DFT results

- Al4HfTiO10 in Amm2, +2.4% biaxial strain in the (001) plane: r2SCAN meta-GGA (remark: doubtful) mean electron effective mass 3.66 m_e